We ran DFT (PBEsol) on V3Si5C8 in P3m1, #156 (at the lattice parameters of Ta3Si5C8) and found that its DOS near E_F (about ±0.4 eV) is 0.411 states/eV per atom, its electron spin polarization in an energy window around E_F is 20.68 % and its largest on-site spin moment is 0.744 μ_B.
We ran DFT (r2SCAN) on CoPd7Pt in Imm2, #44 (AFM, alternating (001) planes) and found that its DOS near E_F (about ±0.4 eV) is 1.194 states/eV per atom and its largest on-site spin moment is 2.379 μ_B.
We ran DFT (PBEsol) on rubidium germanium trichloride in Cmcm, #63 (remark: without LO-TO splitting) and found that its top zone-centre optical mode is 234 1/cm.
We ran DFT (PBEsol) on Cd4S3Se in P3m1 and found that its hole conductivity effective mass (directional harmonic mean) is 0.290 m_e.
We ran hybrid DFT (HSE06) on SrMg2Ti2O7 in Cm, #8 (Cm chemical order, 50% hetero-pairs) and found that its energy difference ΔE with respect to the Imm2 ordered configuration is 99.64 meV atom⁻¹.
When ordered MgS0.125Se0.875 in P3m1, #156 ((0001)-plane biaxial strain: -1.5%) is calculated with DFT (r2SCAN), the hole conductivity effective mass (directional harmonic mean) is 0.814 m_e, the elastic strain energy is 3.300 meV atom⁻¹ and the direction-averaged in-plane stress σ_ip (positive for tension) is -1.367 GPa.
We ran DFT (PBEsol) on Cr3Ge in Fm-3m, #225 and found that its DOS near E_F (about ±0.2 eV) is 0.874 states/eV per atom, its average band velocity magnitude at E_F is 2.235 10⁵ m/s, its electron spin polarization in an energy window around E_F is -35.46 %, its largest on-site spin moment is 1.332 μ_B, its MAE per atom (> 0 for easy axis) is 0.000 meV atom⁻¹ and its magnetocrystalline anisotropy energy density (positive for an easy axis) is 0.000 MJ/m³.
We ran HSE06+D3 on VNbO5 in P4/nmm, #129 and found that its calculated bandgap energy is 2.99 eV.
When Cr2SbTe6 in P-31m, #162 is calculated with SevenNet-l3i5 (machine-learned potential) (remark: doubtful: it relaxed to a cell whose proportions differ from the given one's by over 8%), the elastic stiffness coefficient c44 is 3.32 GPa, the isotropic Poisson ratio (VRH) is 0.342, the polycrystalline P-wave velocity is 1.955 km/s, the transverse acoustic velocity v_T in polycrystalline form is 0.959 km/s and the θ_D from the mean sound velocity is 104.4 K.
When RuRh3Co2 in P3m1, #156 is calculated with DFT (PBEsol), the atomic volume is 12.6 Å3/atom.
We ran MVS on MgVF6 in P4/mmm, #123 (P4/mmm chemical order, 67% hetero-pairs) and found that its magnetization M is 0.13 μB per atom.
When IrCo4Ni2 in R3m, #160 ((0001)-plane biaxial strain: -3%) is calculated with PET-OMat-S (machine-learned potential), the elastic strain energy is 33.60 meV atom⁻¹ and the direction-averaged in-plane stress σ_ip (positive for tension) is -16.61 GPa.